Calculated properties

According to r2SCAN+rVV10, monoclinic U2MgCs2S6 (C2/m) has a mean Bader basin volume (Cs) of 37.0 Å³, a mean Bader basin volume (Mg) of 6.2 Å³, a mean Bader basin volume (U) of 19.5 Å³ and a mean Bader basin volume (S) of 32.8 Å³.

According to DFT (r2SCAN), monoclinic ZnAu6Ge2 (C2/m) has a states at Fermi level with spin-orbit coupling of 0.34 per eV per atom.

According to r2SCAN+rVV10, monoclinic Pt2SeS3 (C2/m) has a gap slope with pressure of -155 meV/GPa, a calculated gap slope with log volume of 4.54 eV, a calculated least direct gap slope with log volume of 2.50 eV and a hydrostatic bulk modulus of 29.3 GPa.

According to DFT (r2SCAN), orthorhombic Sn3In2Sr3 (Cmcm) has a bulk modulus of 36 GPa.

According to r2SCAN+rVV10, monoclinic C7H13Cl3HgN2 (Cc) has a mean Bader charge (N) of -1.34 e, a mean Bader charge (H) of 0.08 e, a mean Bader charge (Hg) of 0.88 e, a mean Bader charge (C) of 0.36 e and a mean Bader charge (Cl) of -0.57 e.

According to r2SCAN+rVV10, orthorhombic SnLa6As4 (Cmcm) has a net spin moment (with spin-orbit coupling) of 0.81 μB per formula unit.

At the DFT (r2SCAN) level, orthorhombic IrMo2Ta3 (Cmmm) shows a field gradient Vzz (Mo) of -4.68 ×10²¹ V/m², a field gradient's asymmetry (Mo) of 0.02, a quadrupole coupling size (Mo) of 2.49 MHz and a highest NQR line (Mo) of 0.747 MHz.

At the DFT (r2SCAN) level, MgCd (Pmma) shows an interband ε2 (3 eV) of 5.7 and an interband ε2 (5 eV) of 0.84.